First-principles data

Calculations on the tetragonal Na2LiPSe4(1 0 0) surface in I-4 (7.1 Å film) with DFT (r2SCAN) yield a conduction band minimum below the vacuum level of 3.7 eV.
Calculations on the orthorhombic yttrium sulfide Y2S3(0 1 0) surface in Pnma (7.7 Å film) with DFT (r2SCAN) yield a conduction band minimum below the vacuum level of 3.7 eV.